crystal	symmetry	system	functional	remark	result
BaSr	Cmmm	(010) surface, 13.4 Å film	GGA-PBEsol	-	density of states within about 0.2 eV of the Fermi level 1.188 states/eV per atom
KIn4	I4/mmm	-	r²SCAN+D3(BJ)	-	density of states within about 0.2 eV of the Fermi level 0.336 states/eV per atom
(001) rocksalt SnAs surface	Fm-3m, No. 225	d_slab = 17.1 Å	RPBE+D3	doubtful	density of states within about 0.2 eV of the Fermi level 0.496 states/eV per atom
rocksalt LuSe	-	-	PBE+D3	-	density of states within about 0.2 eV of the Fermi level 0.470 states/eV per atom; mean Fermi velocity 8.700 10⁵ m/s
(110) TaNiSi surface	F-43m, No. 216	d_slab = 4.0 Å	WC	-	density of states within about 0.2 eV of the Fermi level 1.379 states/eV per atom
SrNi2As2	I4/mmm	-	rVV10	-	density of states within about 0.2 eV of the Fermi level 0.641 states/eV per atom
(11-20) FeCo₂ surface	P-6m2, No. 187	d_slab = 4.9 Å	LDA	-	density of states within about 0.2 eV of the Fermi level 1.168 states/eV per atom; spin polarisation near the Fermi level -61.11 %; largest spin moment on one atom 2.749 μB
Ga₂NAs	R3m, No. 160	-	PBE+D3(BJ)	-	density of states within about 0.2 eV of the Fermi level 0.125 states/eV per atom
CuSe	P4/nmm, No. 129	freestanding sheet, 3-layer slab	r²SCAN+D3(BJ)	-	density of states within about 0.2 eV of the Fermi level 0.707 states/eV per atom
(110) VNbO₄ surface	I4₁md, No. 109	d_slab = 7.0 Å	GGA-PBEsol	-	density of states within about 0.2 eV of the Fermi level 0.504 states/eV per atom; spin polarisation near the Fermi level 85.56 %; largest spin moment on one atom 1.008 μB
(001) Ta₃Ge₄Si₂ surface	C222, No. 21	d_slab = 20.0 Å	GGA-PBEsol	-	density of states within about 0.2 eV of the Fermi level 0.558 states/eV per atom
hexagonal close-packed Pd	-	-	GGA-PBE	-	density of states within about 0.2 eV of the Fermi level 2.415 states/eV per atom; mean Fermi velocity 2.179 10⁵ m/s
TiIrSi	Pnma	(010) surface, 5.8 Å film	GGA-PBEsol	-	density of states within about 0.2 eV of the Fermi level 0.799 states/eV per atom
Cu2Al3	P-3m1	(10-10) surface, 3.6 Å film	GGA-PBE	doubtful: the k-mesh, or the interpolation on it, may be too coarse	density of states within about 0.2 eV of the Fermi level 0.569 states/eV per atom
PtNiSi2	Pmc21	(110) surface, 9.0 Å film	GGA-PBE	-	density of states within about 0.2 eV of the Fermi level 0.384 states/eV per atom
ZrTiSi2	Pmn21	(100) surface, 5.5 Å film	LDA	-	density of states within about 0.2 eV of the Fermi level 0.554 states/eV per atom
Ti₂BC	P2₁/m, No. 11	-	r²SCAN	-	density of states within about 0.2 eV of the Fermi level 0.397 states/eV per atom
NiAs-type CrSb	P63/mmc	(10-10) surface, 3.5 Å film	GGA-PBE	-	density of states within about 0.2 eV of the Fermi level 0.977 states/eV per atom; largest spin moment on one atom 3.093 μB
(100) TiNiSi₂ surface	Pmn2₁, No. 31	d_slab = 5.7 Å	GGA-PBEsol	-	density of states within about 0.2 eV of the Fermi level 0.717 states/eV per atom
(001) pyrite-type SiP₂ surface	-	d_slab = 11.4 Å	optB88-vdW	-	density of states within about 0.2 eV of the Fermi level 0.080 states/eV per atom
(10-10) hexagonal close-packed Ru surface	-	d_slab = 9.3 Å	GGA-PBEsol	-	density of states within about 0.2 eV of the Fermi level 1.318 states/eV per atom
YGaPb	P-62m	(10-10) surface, 13.3 Å film	LDA	doubtful	density of states within about 0.2 eV of the Fermi level 0.661 states/eV per atom
(001) FeSb₂ surface	Pnnm, No. 58	d_slab = 4.7 Å	r²SCAN	doubtful	density of states within about 0.2 eV of the Fermi level 1.013 states/eV per atom
Li3Cd	Fm-3m	(110) surface, 13.9 Å film	GGA-PBEsol	-	density of states within about 0.2 eV of the Fermi level 0.487 states/eV per atom